Calculated properties

a single Cu adatom on the Ru(0001) surface alloy with 25 at.% Ni in the outermost layer was studied in RPBE (remark: not checked against measurements; the added element's arrangement is assumed), where its hopping barrier along the easiest diffusion direction equals 0.096 eV.
Within RPBE, a homoepitaxial Cu adatom on Cu(111) under 1.5% biaxial compressive strain (remark: not checked against measurements) is found to have a hopping barrier along the easiest diffusion direction of 0.047 eV.
Within PBEsol, an isolated W adatom on a pseudomorphic Nb monolayer on Mo(110) (remark: not checked against measurements; the added element's arrangement is assumed) is found to have a hopping barrier along the easiest diffusion direction of 0.431 eV.
a single palladium adatom on a bare GaN(10-10) surface was studied in r2SCAN+rVV10 (remark: this method missed its lab check on barriers), where its hopping barrier along the easiest diffusion direction equals 0.458 eV and its Ed (hopping, second easiest direction) equals 0.693 eV.
Co_1 on Rh(111) was studied in RPBE (remark: the same calculation in r2SCAN+rVV10 missed its lab check on barriers), where its hopping barrier along the easiest diffusion direction equals 0.159 eV.
Within PBEsol, an Pt adatom on Pt(111) (remark: the same calculation in r2SCAN+rVV10 missed its lab check on barriers) is found to have a hopping barrier along the easiest diffusion direction of 0.335 eV.
a single Cu adatom on a pseudomorphic monolayer Cu film on Ir(111) was studied in r2SCAN+rVV10 (remark: not checked against measurements; the added element's arrangement is assumed), where its hopping barrier along the easiest diffusion direction equals 0.105 eV.
Within r2SCAN+rVV10, a single Ru adatom on the Ta(110) surface alloy with 25 at.% Zn in the outermost layer (remark: not checked against measurements; the added element's arrangement is assumed) is found to have a hopping barrier along the easiest diffusion direction of 1.204 eV and an adatom–substrate atom exchange barrier of 0.974 eV.
atomic Zn on single-layer graphene (isolated adatom) was studied in r2SCAN+rVV10 (remark: this method missed its lab check on barriers), where its hopping barrier along the easiest diffusion direction equals 0.006 eV.
a single copper atom supported on bare α-Al2O3(0001) was studied in rev-vdW-DF2 (remark: the same calculation in r2SCAN+rVV10 missed its lab check on barriers), where its hopping barrier along the easiest diffusion direction equals 0.202 eV.
an isolated Si atom on TiN(111) capped with a complete layer of O on the lattice sites of the next N layer was studied in rev-vdW-DF2 (remark: the same calculation in r2SCAN+rVV10 missed its lab check on barriers; an idealized termination), where its hopping barrier along the easiest diffusion direction equals 0.221 eV.
Within r2SCAN+rVV10, a single carbon adatom on a bare MgO(100) surface (remark: this method missed its lab check on barriers; assumes that the spin changes freely along the path) is found to have a hopping barrier along the easiest diffusion direction of 1.514 eV.